{"formula": "InAl3As4", "sg": "P-43m", "case": "Ru atom occupying an In lattice site (RuIn), ordered alloy", "xc": "hybrid DFT (HSE06)", "distance from the Ru atom to its nearest neighbour, As (charge +1) [Å]": 2.38, "displacement of the Ru atom from the lattice site (charge +1) [Å]": 0.02, "distance from the Ru atom to its nearest neighbour, As (charge 0) [Å]": 2.40, "displacement of the Ru atom from the lattice site (charge 0) [Å]": 0.09, "distance from the Ru atom to its nearest neighbour, As (charge -1) [Å]": 2.44, "displacement of the Ru atom from the lattice site (charge -1) [Å]": 0.00}